Computed values

crystal & system & functional & remark & result \\
\hline
diamond(111), with one H on each top C atom, after adsorbing 1.1 O per nm² & reaction O(g) → O(surface), 0.88 nm² surface cell & r2SCAN+rVV10 & this method missed its lab check on metals & cumulative average reaction energy up to this coverage, starting from zero -4.49 eV \\
GaN(10-10), with one OH on each top Ga and one H on each top N, after replacing 2.0 OH per nm² by Cl & reaction OH(surface) + HCl(g) → Cl(surface) + H2O(g), 0.99 nm² cell & RPBE//r2SCAN+rVV10 & not checked against measurements & cumulative average reaction energy up to this coverage, starting from zero -0.44 eV; average reaction energy from 1.0 per nm² to this coverage -0.43 eV \\
initially bare Si(111), with adatoms and rest atoms (2×2), after adsorbing 11.7 F per nm² & reaction 1/2 F2(g) → F(surface), 1.53 nm² cell & HSE06//r2SCAN+rVV10 & r2SCAN+rVV10 missed its lab check on metals; a rebuilt layer, which a real surface needn't reach & cumulative average reaction energy up to this coverage, starting from zero -4.59 eV; average reaction energy from 10.4 per nm² to this coverage -4.45 eV \\
rearranged form of bare C54-TiSi2(001), after adsorbing 5.1 I per nm² & reaction 1/2 I2(g) → I(surface), 1.57 nm² cell & RPBE//r2SCAN+rVV10 & not checked against measurements; a rebuilt layer, which a real surface needn't reach & cumulative average reaction energy up to this coverage, starting from zero -1.51 eV; average reaction energy from 3.8 per nm² to this coverage -1.63 eV \\
initially bare bixbyite Y2O3(111), after adsorbing 4.6 HBr per nm² & reaction HBr(g) → HBr(surface, split or whole), 1.94 nm² cell & r2SCAN+rVV10 & not checked against measurements; a rebuilt layer, which a real surface needn't reach & cumulative average reaction energy up to this coverage, starting from zero -2.69 eV; average reaction energy from 3.1 per nm² to this coverage -2.11 eV \\
initially clean Mo(211) after adsorption of 2.1 Br atoms per nm² & reaction 1/2 Br2(g) → Br(surface), 0.97 nm² surface cell & RPBE//r2SCAN+rVV10 & r2SCAN+rVV10 missed its lab check; its electronic state is in doubt; r2SCAN+rVV10's magnetism here may be an artefact & cumulative average reaction energy up to this coverage, starting from zero -2.70 eV; average reaction energy from 1.0 per nm² to this coverage -2.75 eV \\
initially bare Rh(111), after adsorbing 4.0 Br per nm² & reaction HBr(g) → Br(surface) + 1/2 H2(g), 0.75 nm² cell & rev-vdW-DF2//r2SCAN+rVV10 & r2SCAN+rVV10 missed its lab check; r2SCAN+rVV10's magnetism here may be an artefact & cumulative average reaction energy up to this coverage, starting from zero -1.67 eV \\
initially clean Ag(111) after adsorption of 20.8 O atoms per nm² & reaction H2O(g) → O(surface) + H2(g), 0.86 nm² surface cell & rev-vdW-DF2//r2SCAN+rVV10 & r2SCAN+rVV10 missed its lab check; a rebuilt layer, which a real surface needn't reach; the slab may be too thin & cumulative average reaction energy up to this coverage, starting from zero 2.05 eV \\
4H-SiC(000$\bar{1}$) (top C atoms each bonded to one H) after replacing 6.1 H/nm² with I & reaction H(surface) + HI(g) → I(surface) + H2(g), 0.98 nm² surface cell & r2SCAN+rVV10 & this method missed its lab check on metals; on the hexagonally stacked one of this polytype's two terraces & cumulative average reaction energy up to this coverage, starting from zero 0.77 eV; average reaction energy from 3.1 per nm² to this coverage 1.26 eV \\
initially clean w-ZnO(10$\bar{1}$0) with 8.9 × 10¹⁴ adsorbed H atoms/cm² & reaction 1/2 H2(g) → H(surface), 1.34 nm² surface cell & HSE06//r2SCAN+rVV10 & not checked against measurements & average reaction energy from 6.0 per nm² to this coverage -0.26 eV \\
initially bare ZrN(100), after adsorbing 4.8 F per nm² & reaction 1/2 F2(g) → F(surface), 0.84 nm² cell & RPBE//r2SCAN+rVV10 & not checked against measurements & cumulative average reaction energy up to this coverage, starting from zero -4.62 eV; average reaction energy from 2.4 per nm² to this coverage -4.53 eV \\
fluorinated anatase TiO$_2$ (101) surface bearing 5.2 terminal F/nm² and 5.2 bridging F/nm², after 1.7 O/nm² were each substituted by 2 F & reaction O(surface) + 2 HF(g) → 2 F(surface) + H2O(g), 1.16 nm² surface cell & rev-vdW-DF2//r2SCAN+rVV10 & not checked against measurements; a rebuilt layer, which a real surface needn't reach & cumulative average reaction energy up to this coverage, starting from zero -0.63 eV; average reaction energy from 0.9 per nm² to this coverage -1.06 eV \\
hydroxylated monoclinic ZrO$_2$(001) surface bearing 7.5 bridging OH/nm², after 3.7 OH/nm² were substituted by Br & reaction OH(surface) + HBr(g) → Br(surface) + H2O(g), 1.07 nm² surface cell & HSE06//r2SCAN+rVV10 & not checked against measurements & cumulative average reaction energy up to this coverage, starting from zero -0.01 eV; average reaction energy from 1.9 per nm² to this coverage 0.02 eV \\
fluorinated monoclinic HfO$_2$(001), with 7.6 bridging F per nm², after adsorbing 3.8 HF per nm² & reaction HF(g) → HF(surface, split or whole), 1.05 nm² surface cell & r2SCAN+rVV10 & not checked against measurements; the starting surface has a lower form & cumulative average reaction energy up to this coverage, starting from zero -1.74 eV; average reaction energy from 1.9 per nm² to this coverage -1.69 eV \\
initially bare Au(100), after adsorbing 17.8 Cl per nm² & reaction 1/2 Cl2(g) → Cl(surface), 1.34 nm² cell & r2SCAN+rVV10 & this method missed its lab check; a lower structure may exist; a rebuilt layer, which a real surface needn't reach & cumulative average reaction energy up to this coverage, starting from zero -0.82 eV; average reaction energy from 11.9 per nm² to this coverage -0.44 eV \\
initially bare amorphous Al2O3, after adsorbing 7.2 HCl per nm² & reaction HCl(g) → HCl(surface, split or whole), 1.11 nm² cell & RPBE//r2SCAN+rVV10 & not checked against measurements; a rebuilt layer, which a real surface needn't reach; one patch of a glass that a learned potential made & cumulative average reaction energy up to this coverage, starting from zero -0.94 eV; average reaction energy from 5.4 per nm² to this coverage -0.99 eV \\
Ge(100) slab with I surface coverage of 7.8 atoms per square nanometre, built from the bare p(2×2) surface with buckled dimers & reaction HI(g) → I(surface) + 1/2 H2(g), 1.28 nm² surface cell & RPBE//r2SCAN+rVV10 & r2SCAN+rVV10 missed its lab check on metals; a rebuilt layer, which a real surface needn't reach & cumulative average reaction energy up to this coverage, starting from zero -0.69 eV \\
initially clean Co(0001) after adsorption of 9.5 Cl atoms per nm² & reaction HCl(g) → Cl(surface) + 1/2 H2(g), 0.63 nm² surface cell & rev-vdW-DF2//r2SCAN+rVV10 & r2SCAN+rVV10 missed its lab check & cumulative average reaction energy up to this coverage, starting from zero -1.08 eV \\
initially clean Ir(100) after adsorption of 6.8 F atoms per nm² & reaction HF(g) → F(surface) + 1/2 H2(g), 1.18 nm² surface cell & rev-vdW-DF2//r2SCAN+rVV10 & r2SCAN+rVV10 missed its lab check & cumulative average reaction energy up to this coverage, starting from zero 0.02 eV \\
F-substituted hydroxylated MgO(111) (13.1 bridging OH/nm² before substitution, 13.1 OH/nm² replaced) & reaction OH(surface) + 1/2 F2(g) → F(surface) + 1/2 O2(g) + 1/2 H2(g), 0.92 nm² surface cell & r2SCAN+rVV10 & not checked against measurements & cumulative average reaction energy up to this coverage, starting from zero -1.01 eV \\
H-capped Si$_{0.5}$Ge$_{0.5}$(100)-(2×1) (one H per dimer atom) after uptake of 4.9 HCl per nm² & reaction HCl(g) → HCl(surface, split or whole), 1.23 nm² surface cell & RPA@PBEsol//r2SCAN+rVV10 & r2SCAN+rVV10 missed its lab check on metals; a rebuilt layer, which a real surface needn't reach; one random arrangement of the alloy & cumulative average reaction energy up to this coverage, starting from zero -0.77 eV \\
initially bare rutile GeO$_2$(110) surface at HF coverage of 3.7 nm⁻² & reaction HF(g) → HF(surface, split or whole), 1.07 nm² surface cell & RPBE//r2SCAN+rVV10 & not checked against measurements; sensitive to the slab's thickness & cumulative average reaction energy up to this coverage, starting from zero -0.94 eV; average reaction energy from 2.8 per nm² to this coverage -0.56 eV \\
(10$\bar{1}$0)-oriented β-phase Si$_3$N$_4$, starting from a bare surface, with 4.5 adsorbed H per square nanometer & reaction 1/2 H2(g) → H(surface), 1.32 nm² surface cell & HSE06//r2SCAN+rVV10 & not checked against measurements; a rebuilt layer, which a real surface needn't reach & cumulative average reaction energy up to this coverage, starting from zero -1.72 eV; average reaction energy from 3.0 per nm² to this coverage -1.76 eV \\
initially clean Pd(111) after adsorption of 1.3 Cl atoms per nm² & reaction HCl(g) → Cl(surface) + 1/2 H2(g), 0.79 nm² surface cell & RPBE//r2SCAN+rVV10 & r2SCAN+rVV10 missed its lab check; its electronic state is in doubt; r2SCAN+rVV10's magnetism here may be an artefact & cumulative average reaction energy up to this coverage, starting from zero -0.40 eV \\
initially bare tetragonal SrTiO3(001), SrO-ended, after replacing 7.4 O per nm² by S & reaction O(surface) + H2S(g) → S(surface) + H2O(g), 1.21 nm² cell & (RPA+rSE)@PBEsol//r2SCAN+rVV10 & not checked against measurements; a rebuilt layer, which a real surface needn't reach; rSE may overbind here & cumulative average reaction energy up to this coverage, starting from zero -0.12 eV \\
O-precovered W(110) (θ_O = 0.5 ML, 2×1, threefold hollows) after F adsorption to a coverage of 21.2 nm⁻² & reaction F(g) → F(surface), 1.13 nm² surface cell & r2SCAN+rVV10 & this method missed its lab check; a rebuilt layer, which a real surface needn't reach & cumulative average reaction energy up to this coverage, starting from zero -4.33 eV \\
initially bare α-MoO3(010), after replacing 1.5 O per nm² by S & reaction O(surface) + 1/2 S2(g) → S(surface) + 1/2 O2(g), 1.29 nm² cell & rev-vdW-DF2//r2SCAN+rVV10 & not checked against measurements; the slab may be too thin & cumulative average reaction energy up to this coverage, starting from zero 1.50 eV \\
initially bare Ta(110), after adsorbing 13.0 O per nm² & reaction 1/2 O2(g) → O(surface), 0.92 nm² cell & RPBE//r2SCAN+rVV10 & r2SCAN+rVV10 missed its lab check & cumulative average reaction energy up to this coverage, starting from zero -4.17 eV; average reaction energy from 9.8 per nm² to this coverage -3.53 eV \\
H adsorbed on clean cubic TaN(100), coverage 15.6 nm⁻² & reaction H(g) → H(surface), 0.77 nm² surface cell & r2SCAN+rVV10 & not checked against measurements; a rebuilt layer, which a real surface needn't reach; r2SCAN+rVV10's magnetism here may be an artefact; the slab may be too thin; the starting surface has a lower form & cumulative average reaction energy up to this coverage, starting from zero -2.78 eV \\
initially bare Cu2O(111), after replacing 2.4 O per nm² by 2 Cl each & reaction O(surface) + 2 HCl(g) → 2 Cl(surface) + H2O(g), 1.24 nm² cell & RPBE//r2SCAN+rVV10 & not checked against measurements; a rebuilt layer, which a real surface needn't reach & cumulative average reaction energy up to this coverage, starting from zero -2.11 eV; average reaction energy from 0.8 per nm² to this coverage -1.73 eV \\
bare HfN(100) following fluorine adsorption, 4.9 × 10¹⁴ cm⁻² F added & reaction F(g) → F(surface), 0.81 nm² surface cell & r2SCAN+rVV10 & not checked against measurements; r2SCAN+rVV10's magnetism here may be an artefact & cumulative average reaction energy up to this coverage, starting from zero -6.36 eV \\